First-principles data

| Crystal | Symmetry | Theory | Result |
|---|---|---|---|
| CaLu2O4 | Cmcm | r2SCAN shifted to the HSE06 gap | refractive index for 589 nm light polarised parallel to the a-axis 2.00; refractive index along the b axis at 589 nm 1.98; refractive index n_c at 589 nm 1.92 |
| monoclinic Na3Np2SbTe6 | C2/m, No. 12 | r2SCAN+rVV10 shifted to the HSE06 gap | refractive index at 589 nm normal to the ab plane 3.22; refractive index at 589 nm in a direction 31° from the a axis 3.68; n (λ = 589 nm, E at 31° to b) 4.48 |
| Mg4SiTe6 | Cc | r2SCAN+rVV10 shifted to the HSE06 gap | refractive index n_c at 589 nm 2.78; refractive index along the b axis at 589 nm 2.81; index of refraction for 589 nm light polarized perpendicular to the bc-plane 2.83 |
| monoclinic CsGa(SeO4)2 | C2/m, No. 12 | r2SCAN shifted to the HSE06 gap | refractive index for 589 nm light polarised parallel to the a-axis 1.69; refractive index along the b axis at 589 nm 1.69; refractive index at 589 nm normal to the ab plane 1.71 |